formula & space group & case & theory & hole mobility from full matrix elements [cm²/(V s)] \\
\hline
CuZn₂AlSe₄ & I4̄2m & - & full matrix elements in PBEsol, on HSE06's bands & 72 \\
ZnAl2Te4 & I-4 & carriers: holes & full matrix elements in PBEsol, on HSE06's bands & 84 \\